{"formula": "intermetallic Mg2Y2Cu", "sg": "Ibam", "xc": "r²SCAN+D3(BJ)+SOC", "density of electronic states g(E) within roughly 0.2 eV on either side of the Fermi level [states/eV per atom]": 0.729}
{"formula": "Ta4Pt", "sg": "I4/m", "case": "(100) surface, 7.1 Å film", "xc": "r²SCAN", "density of electronic states g(E) within roughly 0.2 eV on either side of the Fermi level [states/eV per atom]": 0.799}
{"formula": "intermetallic Ba2PtNi", "sg": "R3m", "xc": "optPBE-vdW", "density of electronic states g(E) within roughly 0.2 eV on either side of the Fermi level [states/eV per atom]": 0.880, "⟨vF⟩ [10⁵ m/s]": 2.078, "maximum local spin moment [Bohr magnetons]": 0.025}
{"formula": "intermetallic Pd2NiSn4(10-11) surface", "sg": "R-3m", "case": "7.2 Å film", "xc": "r²SCAN", "density of electronic states g(E) within roughly 0.2 eV on either side of the Fermi level [states/eV per atom]": 0.441}